Computed values

crystal; symmetry; system; method; Ir isomer shift relative to Ir metal [mm/s]
Ir₄LaMg; F-43m, cubic; Ir-193 Mossbauer data; r2SCAN; 1.04
In₅IrTh; P4/mmm, tetragonal; Ir-193 Mossbauer data; r2SCAN; -0.77